{"formula": "an isolated pair of neutral Ag and I atoms", "case": "lowest electronic state found, relative to the separate atoms", "xc": "scalar-relativistic PBE0", "remark": "not checked against measurements", "interaction energy at a separation of 1.4 Å [eV]": 46.03, "interaction energy at a separation of 1.5 Å [eV]": 29.20, "interaction energy at a separation of 1.6 Å [eV]": 18.18, "interaction energy at a separation of 1.8 Å [eV]": 6.014, "interaction energy at a separation of 2 Å [eV]": 0.621, "interaction energy at a separation of 2.2 Å [eV]": -1.666}